| Crystal | Space group | System | Method | Remark | Result |
|---|---|---|---|---|---|
| SiH₂Br₂(ads) → SiHBr₂(ads) + H(ads) on Si-terminated tetragonal MoSi₂(112) | - | - | harmonic transition-state theory on rev-vdW-DF2 | this method missed its lab check on barriers | log10 of the forward rate constant in s⁻¹ at 200 °C 8.6; log10 of the forward rate constant in s⁻¹ at 300 °C 9.2; log10 of the forward rate constant in s⁻¹ at 400 °C 9.6; log10 of the site-normalized backward rate constant in s⁻¹ at unit coverages, 300 °C -1.0; log10 of the reaction probability per incident gas molecule at 300 °C -3.4 |
| surface reaction HCHO(ads) → CH₂(ads) + O(ads) on Ru(0001) precovered with 1.9 ethylcyclopentadienyl groups per nm² | - | in-plane cell area 1.59 nm² | rev-vdW-DF2 | not checked against measurements | reaction energy E_rxn, non-interacting separate adsorbates -1.04 eV |
| aqueous reaction H2O2 + H14OSi9 (SMILES O[Si]12[SiH2][SiH]3[SiH2][SiH]([SiH2][SiH]1[SiH2]3)[SiH2]2) → H2O + H14O2Si9 (SMILES O[Si]12O[SiH]3[SiH2][SiH]([SiH2][SiH]([SiH2]3)[SiH2]1)[SiH2]2) | - | in pure water, 1 M undissociated molecules, continuum solvation only | ωB97M-V/SMD//B3LYP-D4 | checked against only a few measurements | free-energy change ΔG from reactants to products at 25 °C -506.4 kJ/mol; electronic energy change of the reaction -523.0 kJ/mol |
| one Nb atom on free-standing graphene with a six-atom hole (one ring) whose 6 rim atoms are replaced by O | - | where it lands, in a periodic sheet of 66 atoms | r2SCAN+rVV10 | - | adatom-side work function 3.26 eV |
| rutile modification of TiO₂ | - | (100) film strained 50% of the way to the lattice of MoO2, space group Pnnm, the ideal rutile cell's axes | DFT-LDA | the same calculation in PBEsol on the r2SCAN+rVV10 structure missed its lab check | optical dielectric constant along the a axis 7.12; high-frequency dielectric constant along b 7.34; ε∞ (E ∥ c) 8.86 |
| unsupported 5-cation-layer ZrO₂ (111) slab cleaved from the monoclinic P21/c phase | - | after adsorption of 2 H₂O per 49 Å² on each of the two surfaces | r2SCAN on r2SCAN+rVV10 geometries | not checked against measurements | total energy referenced to the bulk monoclinic (P21/c) crystal and isolated H₂O molecules at T = 0 K 105.9 meV per cation |
| hydroxylated monoclinic HfO2(-111), with 2.3 terminal OH and 2.3 bridging OH per nm² | - | Hf atom (in C2H6HfO2; bonded to 2 O, and to 3 O of the surface) of the adsorbed product of the step O-H* + O-Hf(OMe)3* → (O)2Hf(OMe)2* + MeOH (earlier: Hf(OMe)4 monomer binds at O-H and loses OMe as MeOH), coverage 0.76 per nm² | r2SCAN on r2SCAN+rVV10 geometries | the product may have lower forms | Hf Bader charge (ground state) 2.54 e; Bader charge on Hf in the core-hole state, including the charge of the hole 2.68 e; Bader electrons gained by the adsorbate upon core-hole creation (overestimates the charge transfer) 0.54 |
| aqueous-phase deprotonation reaction [Ir(OH)₂(H₂O)₄]²⁺ → [Ir(OH)₃(H₂O)₃]⁺ + H⁺ | - | - | ωB97M-V/SMD//B3LYP-D4 with 12 explicit outer waters | this method missed its lab check; the method's mean absolute error on like measurements is 1.6 log units | dissociation constant (pKa, 25 °C) 1.2; ΔrG° at 25 °C 7.0 kJ/mol |
| Si | - | complex of a substitutional nitrogen impurity and a substitutional bismuth impurity, charge 0, C3v symmetry, local vibrational mode: the only one, 2-fold degenerate | RPBE at r2SCAN's lattice | - | ω_harm (64-site cell, 1 k-point) 660 1/cm |
| Co(CH₂CHCH₂) adsorbed on the Co(0001) surface | - | - | optB88-vdW//rev-vdW-DF2 | the same calculation in rev-vdW-DF2 missed its lab check | ΔEf (vs. Co(s), CH₄(g), H₂(g)) 3.13 eV |
| a-TiO₂ with an OH site density of 4.1 sites/nm² | - | TiCl4 adsorbed on a full inhibitor layer of aniline (bound by aniline + OH* → C6H6N* + H2O; 2.7 per nm²), A = 1.46 nm² per cell | HSE06-D3(BJ)//r2SCAN+rVV10 | not checked against measurements; one patch of a glass that a learned potential made | adsorption energy of the intact molecule, negative when bound -2.25 eV |
| bilayer model 2 of a-SiO₂ on top of a-InGaZnO₄ | - | O atom (bonded to 2 Si at 1.67 to 1.73 Å and 1 In at 2.26 Å; 5.1 Å from the defect's centre; 1.8 Å into the amorphous SiO2 from the interface) at an O vacancy (charge 0; 0.4 Å into the amorphous SiO2 from the interface) in a stack | r2SCAN ΔSCF on HSE06 geometries | atoms' shifts narrowly missed their lab check; one small model of the interface; includes a wider rearrangement of the stack | ΔEB(O 1s) relative to the same atom in the defect-free system 0.70 eV |
| Si adatom on Si-terminated fluorite CoSi2(111) | - | bulk-terminated, minimum-surface-energy termination | r²SCAN | not checked against measurements; its lowest form is Si on Co's site plus Co adatom; this ideal face wouldn't be stable in equilibrium | saddle-point unstable-mode frequency (absolute value) 2.4 THz |
| oxygen vacancy in amorphous In–Zn–O (In:Zn = 1:1) | - | 162-atom supercell, sample 5 | DD-PBE0 | a learned potential made the glass; not checked against measurements; corrected for the glass's own relaxation | energy of the conduction band minimum relative to the (+2/0) transition level, between each charge state's most favourable site -0.17 eV |
| α-cristobalite SiO₂(101) with 4.9 Q3 silanols per nm² | - | etch step (*O)3SiF + FNO(g) → (*O)2SiF2 + *ONO (FNO breaking the Si-O back bond), surface area of 1.63 nm² per cell | RPBE//r2SCAN+rVV10 | not checked against measurements | adsorption energy before reaction (negative if bound) -0.13 eV; reaction energy referenced to the separated reactants 1.17 eV |
| 3C-SiC | F-43m | Ba on C's site, charge +4 | HSE | from a small supercell, whose images affect the defect strongly | distance between Ba and its 4 nearest Si neighbours 2.70 Å; Ba–Si bond-stretching force constant (4 nearest Si neighbours) 8.3 eV/Å² |
| aluminum-doped Si₃Ge (P-4m2) containing 2.5×10²⁰ cm⁻³ of substitutional Al_Si (0.694% of that sublattice) | - | ordered alloy, periodic array of neutral dopants, site beside 2 Si and 2 Ge, at the undoped r2SCAN lattice, site symmetry mm2, no spin-orbit coupling | r²SCAN | not checked against measurements; another form is close in energy, and other methods may prefer it | Fermi level penetration into the valence band (rigid bands of the pure host, same hole density) 0.147 eV; density of states at the Fermi energy for a rigid-band model of the pristine host with equal hole density 2.9e+21 per eV per cm³ |
| gaseous GeS | - | name: germanium monosulfide | binary-encounter-Bethe (BEB) theory on Hartree-Fock orbitals with an ωB97M-V threshold | not checked against measurements | Maxwell-averaged electron ionisation rate coefficient ⟨σv⟩ at Te = 2 eV 4.3e-16 m³/s; Maxwell-averaged electron ionisation rate coefficient ⟨σv⟩ at Te = 3 eV 3.1e-15 m³/s; Maxwell-averaged electron ionisation rate coefficient ⟨σv⟩ at Te = 5 eV 1.7e-14 m³/s; Maxwell-averaged electron ionisation rate coefficient ⟨σv⟩ at Te = 10 eV 7.2e-14 m³/s |
| Ba-substituted m-phase Hf₀.₅Zr₀.₅O₂ (P21/c) with a Ba cation fraction of 6.25% and a compensating O-vacancy fraction of 3.12% | - | unstressed, disorder represented by a single Hf₁₅Zr₁₅Ba₂O₆₂ quasirandom cell | r²SCAN | - | tr(ε^S)/3 (static, relative) 19.5; lowest principal static κ at fixed strain 16.3; intermediate principal value of the clamped static dielectric tensor 21.1; largest principal static relative permittivity ε^S 21.2 |
| a-Al₂O₃ (7.2 F/nm²) | - | N atom (bonded to 3 Si, and to Al of the surface) of intact adsorbed trisilylamine, surface coverage 0.90 nm⁻² | HSE06 ΔSCF on r2SCAN+rVV10 geometries | its lab check passed, but had no case like this; one small patch, and a learned potential made the glass; the surface is metastable, as it has a lower form | N 1s binding energy (referenced to the vacuum level of the adsorbate-free surface, calibrated to one measured line) 405.35 eV |
| Br⁻ + AsOBr⁺ ion-pair channel of gas-phase AsOBr₂ under electron impact | - | - | PBE0-D3(BJ)//ωB97X-D3(BJ) | not checked against measurements | reaction threshold energy from thermochemistry at 0 K 8.10 eV |
| gas-phase dissociative ionization e⁻ + HfMeCl → HfMe + Cl⁺ + 2 e⁻ | - | - | ωB97M-V//ωB97X-D3(BJ) | not checked against measurements | reaction threshold energy from thermochemistry at 0 K 18.16 eV |
| [Ag(C₂H₇NO)(H₂O)]⁺ cation in water | - | distorted T-shaped, singlet, ligand bound by 1 alcohol OH and 1 amine N, protonated at coordinated alcohol O; ligand, in any protonation state: ethanolamine | ωB97M-V/SMD//B3LYP-D4 with no outer waters | - | E(HOMO) -9.568 eV; E(LUMO) (may correspond to a diffuse state) 0.450 eV; Gibbs energy of solvation in a continuum solvent -253.5 kJ/mol; molecular dipole moment referenced to the center of mass 1.20 D |
| H interstitial in 5:1:6 (In:Ga:Zn) amorphous In-Ga-Zn oxide | - | sample mean, EF at the conduction-band edge, referenced to ½H₂ | r²SCAN | a learned potential made the glass; the activation energy is too high, to judge by measurements | formation plus migration energy for long-range diffusion, from the lowest-energy site, charge state +1 -0.21 eV |